{"formula": "rhombohedral S3Sb2", "sg": "R-3m", "case": "-1.2% biaxial strain in the (0001) plane", "xc": "PET-OMat-S+D3(BJ) (machine-learned potential)", "lowest optical phonon at the zone centre (negative if imaginary) [cm⁻¹]": 52.76}
{"formula": "tetragonal InSSeTl", "sg": "P4/mmm", "xc": "PET-OMAD-S (machine-learned potential)", "lowest optical phonon at the zone centre (negative if imaginary) [cm⁻¹]": 33.74}
{"formula": "beta-GaS", "case": "-1.5% biaxial strain in the (0001) plane", "xc": "r2SCAN+D3(BJ)", "lowest optical phonon at the zone centre (negative if imaginary) [cm⁻¹]": 21.90}
{"formula": "Al3AsSb2", "sg": "P3m1", "xc": "DFT-PBEsol", "lowest optical phonon at the zone centre (negative if imaginary) [cm⁻¹]": 44.52}